| crystal | theory | Ir-Cl distance (broken bond, in the product) [Å] | Ir-Cl Mayer bond order (broken bond, in the product) | Ir-Si distance (new bond in the product) [Å] | Ir-Si Mayer bond order (new bond in the product) | Si-Cl distance (new bond in the product) [Å] | Si-Cl Mayer bond order (new bond in the product) |
|---|---|---|---|---|---|---|---|
| formation of Ir(SiClF2)Cl2 from IrCl3 and SiF2 via gas-phase insertion | ωB97X-D3(BJ) | 3.55 | 0.04 | 2.30 | 1.05 | 2.02 | 1.23 |